First-principles data

Calculations on the reaction HfCl4 → HfCl3* + Cl* (dissociative adsorption) on bare monoclinic HfO2(-111) (1.31 nm² cell) with transition-state theory on r2SCAN+rVV10 (remark: this method missed its lab check on barriers; a lower path may exist) yield a log10 of the rate constant of crossing the barrier in s⁻¹ (from the adsorbed state, 100 °C) of 1.3, a log10 of the rate constant of crossing the barrier in s⁻¹ (from the adsorbed state, 200 °C) of 3.7, a log10 of the rate constant of crossing the barrier in s⁻¹ (from the adsorbed state, 300 °C) of 5.2 and a log10 of the rate constant of crossing the barrier in s⁻¹ (from the adsorbed state, 400 °C) of 6.3.

With PBEsol on r2SCAN+rVV10 geometries, we obtain for a free-standing (001) film of 2 cation layers cut from monoclinic (P21/c) Hf0.5Zr0.5O2 (Hf and Zr in alternate planes, with 2 H2O taken up on each face per 27 Å² cell) (remark: the same calculation in r2SCAN+rVV10 missed its lab check) a surface energy (mean of both faces, relative to the crystal and free H2O at 0 K) of -0.12 J/m2 and an energy change from the bare film (per H2O taken up, negative if favorable) of -1.605 eV.

With RPBE on r2SCAN+rVV10 geometries, we obtain for single Bi atom on freestanding monolayer h-BN with one B vacancy (remark: not checked against measurements; the saddle is unconfirmed; assumes that the spin changes freely) a barrier to pass through the sheet from where it lands of 6.50 eV.

Calculations on the gas-phase reaction Al(CH3CH(CH3)O)(CH3)2 → Al(CH3CHO)(CH3)2 + CH3 with r2SCAN-D4//PBE0-D3(BJ) (remark: not checked against measurements) yield a reaction enthalpy at 298 K of 318.7 kJ/mol.

Calculations on the superlattice intrinsic stacking fault on (111) in Pt₃Ti [#221] (one half-crystal displaced by 1/3[1̄1̄2] relative to the other) with r2SCAN (remark: this method missed its lab check) yield a fault energy of -51.8 mJ/m².

Calculations on a pair of neutral Ne and Bi atoms in vacuum (zero of energy at infinitely separated atoms, lowest electronic state obtained) with scalar-relativistic r2SCAN (remark: not checked against measurements; lacks spin-orbit coupling, which matters here) yield an interaction energy (2.6 Å apart) of 0.431 eV, an interaction energy (2.8 Å apart) of 0.224 eV, an interaction energy (3 Å apart) of 0.111 eV, an interaction energy (3.25 Å apart) of 0.042 eV and an interaction energy (3.5 Å apart) of 0.012 eV.

Calculations on the gas-phase dissociative ionization e⁻ + Hf(vinyl)Cl3 → Hf(vinyl)Cl2 + Cl⁺ + 2 e⁻ with CCSD(T)//ωB97X-D3(BJ) (remark: not checked against measurements) yield a thermochemical threshold energy at 0 K of 18.14 eV.

Calculations on the gas-phase dissociation CH2Ph⁺ → C7H6⁺ (SMILES [CH]c1ccccc1) + H (parent molecule: benzyl radical) with ωB97M-V//ωB97X-D3(BJ) (remark: not checked against measurements) yield a dissociation energy at 0 K of 4.93 eV.

Calculations on the product complex of the gas-phase reaction Si(CH3)3(NHSi(CH3)3) + Si(OH)(OSiH3)3 → Si(OH)(CH3)3 + Si(CH3)3(NHSi(OSiH3)3) (singlet; second reactant: a molecular model of a lone silanol; surface modeled: silica) with PBE0-D3(BJ)//ωB97X-D3(BJ) (remark: not checked against measurements) yield an enthalpy at 298 K relative to the separated reactants of -49.1 kJ/mol.

With scalar-relativistic r2SCAN, we obtain for an isolated pair of neutral Be and Na atoms (lowest electronic state found, spin-unrestricted) a net number of unpaired spins (0.6 Å apart) of 1, a net number of unpaired spins (0.7 Å apart) of 1, a net number of unpaired spins (0.8 Å apart) of 1, a net number of unpaired spins (0.9 Å apart) of 1, a net number of unpaired spins (1 Å apart) of 1 and a net number of unpaired spins (1.1 Å apart) of 1.

With r2SCAN + harmonic transition-state theory, we obtain for O vacancy in the vicinity of the a-In₃GaZn₂O₈/a-Al₂O₃ interface (1.4 Å into the amorphous Al2O3 from interface 2, total charge 0, reaction: the O vacancy + H2 → 2 H on its cations) (remark: one path at one site in one model; the reactants have a lower arrangement; only H's modes are counted; no tunnelling; not checked against measurements) a kinetic isotope effect on the forward rate, hydrogen over deuterium (at 125 °C) of 2.9 and a kinetic isotope effect on the forward rate, hydrogen over deuterium (at 400 °C) of 2.3.

With HSE06 on r2SCAN+rVV10 geometries, we obtain for wurtzite-type Al₀.₇₅Sc₀.₂₅N substituted with calcium on 12.5% of the cation sites and compensating nitrogen vacancies on 4.17% of the nitrogen sites (zero external stress, single Al₃₀Sc₁₂Ca₆N₄₆ SQS cell, lowest-lying free (unconstrained) switching path found, 48-f.u. cell) a calculated band gap (at the transition state) of 1.72 eV.

With r2SCAN+rVV10//rev-vdW-DF2, we obtain for the MoO(CH₂CHCH₂) adsorbate on Mo(321) (remark: the same calculation in rev-vdW-DF2 missed its lab check) a formation energy (against Mo(s), CH4(g), H2O(g) and H2(g)) of -0.08 eV.

Calculations on CF₃COOH on hydroxylated α-cristobalite SiO₂(101) with 4.9 Q3 silanols per nm² (undissociated, 0.61 molecules/nm²) with HSE06-D3//r2SCAN+rVV10 (remark: the same calculation in r2SCAN+rVV10 missed its lab check) yield an adsorption energy (negative if bound) of -0.86 eV.

With DD-RSH-CAM, we obtain for W on Zr's site in Pb2ZrTiO6 [R3m] a distance from the W atom to its nearest neighbour, O (charge +2) of 1.80 Å, a displacement of the W atom from the lattice site (charge +2) of 0.11 Å, a distance from the W atom to its nearest neighbour, O (charge +1) of 1.77 Å, a displacement of the W atom from the lattice site (charge +1) of 0.12 Å, a distance from the W atom to its nearest neighbour, O (charge 0) of 1.93 Å and a displacement of the W atom from the lattice site (charge 0) of 0.14 Å.

Calculations on the surface reaction CH₃CH(CH₃)NCHCHNC(CH₃)CH₃_ads → CH₃CH(CH₃)NCHCHNC(CH₂)CH₃_ads + H_ads on NiAl(110), Al/Ni termination with optB88-vdW//rev-vdW-DF2 (remark: the same calculation in rev-vdW-DF2 missed its lab check) yield an activation barrier from the adsorbed reactant of 0.89 eV.